[r2SCAN shifted to the HSE06 gap] SmK3Si2O7 (P6_3/mcm, no. 193) (remark: 4f levels left out): threshold energy for direct absorption of 1 per micrometer = 6.22 eV, calculated energy difference ΔE (absorption onset minus band gap) = 1.02 eV, threshold energy for direct absorption of 10 per micrometer = 7.43 eV, linear absorption coefficient (direct transitions, 589 nm) = 0.00 per μm, ideal solar cell efficiency for a 0.5 μm thick absorber with direct absorption only = 0.0 %
[DFT (r2SCAN)] CrInSeF2 (P4/mmm, no. 123): indium 5s density of states at the Fermi energy per eV per indium atom = 0.27, indium 5p density of states at the Fermi energy per eV per indium atom = 0.11, chromium 3d density of states at the Fermi energy per eV per chromium atom = 0.60, selenium 4p density of states at the Fermi energy per eV per selenium atom = 0.35, fluorine 2p density of states at the Fermi energy per eV per fluorine atom = 0.016